[TASK] near-interface V_O, monoclinic HfO2(001) on amorphous SiO2, 6.2 Å into the amorphous SiO2 from interface 1 (remark: one site in one model; shallow levels aren't counted; includes a wider rearrangement of the stack): stable charge q for EF at the VBM of monoclinic HfO2 = 2 e, stable charge state at EF = E_CBM of monoclinic HfO2 = 0.00 e
[transition-state theory with Eckart tunneling on ωB97M-V//ωB97X-D3(BJ)] the gas-phase protolysis Ti(CH3)2Cp2 + HCOOH → Ti(HCOO)(CH3)2Cp + CpH (remark: this method missed its lab check on rates; part of the path wasn't followed, so the barrier may be higher): log10(k∞/k_coll) at 100 °C = -18.7, log10(k∞/k_coll) at 200 °C = -16.0, log10(k∞/k_coll) at 300 °C = -14.2, log10(k∞/k_coll) at 400 °C = -12.8
[LAK ΔSCF on r2SCAN geometries] amorphous In-Zn oxide (In:Zn = 1:2), Zn atom (with a share of the trapped electrons; neighbours O at 1.90 and 2.05 Å; nearest metal Zn at 2.39 Å; 1.72 Å from the defect) at an O vacancy (charge 0; the missing O was bonded to 1 In and 3 Zn; nearest metals Zn at 1.7 Å, Zn at 1.8 Å, In at 2.2 Å, Zn at 2.7 Å and In at 3.0 Å) (remark: not checked against measurements; a learned potential made the glass; it may ionize in a larger cell; includes a lasting rearrangement of the glass): Zn 2p core-level shift (CLS) from the mean Zn binding energy in the pristine film = 0.14 eV
[r2SCAN on HSE06 geometries] sapphire (Al2O3), technetium incorporated on the aluminum sublattice, charge +3, spin 1/2, about C1 symmetry, nucleus: O with 3 Al at 1.91 to 2.12 Å and 1 Tc at 1.95 Å, 1.95 Å from the atom with the most spin (remark: in a test radical the isotropic part was over 25% off the all-electron value): a_iso(¹⁷O) = -1.56 MHz, ¹⁷O anisotropic HFCC A_aniso (A∥ = A_iso + 2A_aniso) = -5.12 MHz
[DD-RSH-CAM] rhombohedral BaTiO3 (R3m), interstitial Ni: dNN(Ni–O) at q = +4 = 1.78 Å, dNN(Ni–O) at q = +3 = 1.79 Å, dNN(Ni–O) at q = +2 = 1.86 Å, dNN(Ni–O) at q = +1 = 2.01 Å, dNN(Ni–O) at q = 0 = 2.01 Å
[rev-vdW-DF2] Mg_Ni defect 5.0 Å beneath the Ni/Si-terminated (010) surface of NiSi, axes b < a < c: z(Mg) − z(top atoms of clean surface) = -4.89 Å, Δr(Mg) relative to the lattice site = 0.18 Å, shortest d(Mg–Si) = 2.47 Å, shortest d(Mg–Ni) = 2.60 Å, Bader net atomic charge Q(Mg) = 1.49 e, largest atomic displacement in the host lattice = 0.29 Å
[r2SCAN meta-GGA] NbOI2-type HfOF2 monolayer, relaxed from a polar start (remark: not checked against measurements; it has no polar well): absolute VBM position (referenced to the vacuum above) = -7.064 eV, CBM energy referenced to the top-surface vacuum level = -2.852 eV
[HSE06 on r2SCAN geometries] amorphous 1:4:1 indium-gallium-zinc oxide, O atom (bonded to 2 In and 2 Zn at 1.96 to 2.26 Å), defect-free, quenched sample 8 (remark: such values missed their lab check; a learned potential made the glass; the sign means little, as η is near 1): electric quadrupole coupling constant C_Q of the O-17 nucleus = 2.03 MHz